DFT results

ωB97M-V//r2SCAN+rVV10 predicts that GaEt3 adsorbed on α-cristobalite SiO2(101) with 2.4 OSiMe3 and 2.4 OH per nm² (intact molecule, surface coverage 0.61 nm^-2) (remark: not checked against measurements; distant slab atoms move, so it may depend on the cell's size; one of several forms of this termination) has an adsorption energy E_ads (negative = exothermic) of -0.76 eV.

harmonic transition-state theory on RPBE//rev-vdW-DF2 predicts that the reaction SiHBr3* → SiBr3* + H* on Si-terminated hexagonal MoSi2(10-11) (remark: the surface itself rearranges; DFT didn't follow the whole path) has a log₁₀(k_−1/s⁻¹), reverse step, per site with θ = 1 for each reacting adsorbate, T = 300 °C of 5.7.

LAK on r2SCAN geometries predicts that an O atom (bonded to 2 In and 1 Ga; 3.28 Å from the defect) at an O vacancy (charge 0; the missing O was bonded to 3 In; nearest metals In at 1.8 Å, In at 1.8 Å, In at 3.0 Å, In at 3.2 Å and In at 3.5 Å) in amorphous oxide with a metal composition of In:Ga:Zn = 10:1:1 (remark: such values missed their lab check; a learned potential made the glass) has a ¹⁷O quadrupole coupling constant (C_Q) of 4.58 MHz.

transition-state theory on optB88-vdW//r2SCAN+rVV10 (no better than guessing on published processes) gives the initial uptake of (benzene)(1,3-cyclohexadiene)ruthenium after the inhibitor acetic acid (100 Pa; a full layer wherever it stays) on bare Ru(0001) versus methylated amorphous SiO2 (a model of SiOCH), with 2.8 Si-CH3 and 1.4 OH per nm² (under 10 Pa of precursor) (remark: r2SCAN+rVV10 missed its lab check on sticking probabilities; first steps on ideal surfaces, not a film's selectivity; one patch of a glass that a learned potential made; the limits are for a further step that takes 1 s or no time; the slab may have a lower form; this approach missed its lab check on selectivity; uptake on Ru(0001) is rough; uptake on SiOCH is rough) a lower limit of the common logarithm of the Ru(0001)-to-SiOCH uptake-rate ratio at 150 °C of -13.4, a lower limit of the common logarithm of the Ru(0001)-to-SiOCH uptake-rate ratio at 250 °C of -10.0, a lower limit of the common logarithm of the Ru(0001)-to-SiOCH uptake-rate ratio at 350 °C of -7.9, an upper bound on log10 of the uptake-rate ratio, Ru(0001) to SiOCH, at 150 °C of -8.9, an upper bound on log10 of the uptake-rate ratio, Ru(0001) to SiOCH, at 250 °C of -3.9 and an upper bound on log10 of the uptake-rate ratio, Ru(0001) to SiOCH, at 350 °C of -0.6.

r2SCAN+rVV10 gives the reaction 1/2 Cl2(g) → Cl(surface) on initially bare Si(100), with buckled dimers (p(2×2)), after adsorbing 13.5 Cl per nm² (1.18 nm² cell) (remark: this method missed its lab check on metals; a rebuilt layer, which a real surface needn't reach) an average reaction energy from zero to this coverage of -2.22 eV and a ΔEr averaged over the coverage interval starting at 10.2 nm⁻² and ending at this coverage of -1.75 eV.

r2SCAN on PBEsol geometries predicts that Ta45Al30C25 with an amorphous structure (melt-and-quench method) (remark: some light atoms bonded to each other; a learned potential made the glass) has a N(EF) of 0.39 states/(eV atom).

r2SCAN+rVV10 gives atomic H adsorbed on GaN(0001), with three Cl for every four top Ga atoms (θ = 0.95 nm⁻²) (remark: the slab has an unscreened polarization field; a bond of the surface opens) a Q_Bader(adsorbate), net of 0.28 e, an E_vac(after adsorption) − E_vac(before adsorption) of 0.04 eV and an adsorbate spin magnetic moment from Hirshfeld partitioning (absolute value) of 0.04 μB.

ωB97M-V//r2SCAN+rVV10 gives the reaction Hf* + 4 CH3OH(g) → Hf vacancy holding 4 H + Hf(OCH3)4(g) at a top Hf atom (originally bonded to 5 O) on clean amorphous HfO2 surface (surface unit cell of 1.19 nm²) (remark: r2SCAN+rVV10 missed its lab check on which materials etch; one patch of a glass that a learned potential made) an overall reaction energy per atom removed of -1.93 eV.